Calculated properties

Crystal	System	Method	Remark	Layer-resolved density of states at EF for cation layer 13 [per eV per cation]	Layer-resolved density of states at EF for cation layer 14 [per eV per cation]	Layer-resolved density of states at EF for cation layer 15 [per eV per cation]	Layer-resolved density of states at EF for cation layer 16 [per eV per cation]
(001)-oriented ferroelectric KNbO₃ film (P4mm) sandwiched between short-circuited TiN(001) electrodes	16 cation planes thick, ending in NbO2 below and KO above, rock-salt TiN strained to fit the film, started as one domain, polarized away from the top interface, planes counted from the interface that the polarization points away from	r2SCAN+rVV10	not checked against measurements; the electrode is strained by up to 6.0%	0.0047	0.36	0.0048	0.17
tetragonal (P4mm) BaTiO₃(001) sandwiched between short-circuited Al(001) electrodes	16 cation planes thick, ending in TiO2 below and BaO above, fcc Al strained to fit the film, started as one domain, polarized away from the top interface, planes counted from the interface that the polarization points away from	r2SCAN+rVV10	not checked against measurements; an electrode reconstructed	0.010	0.80	0.015	1.1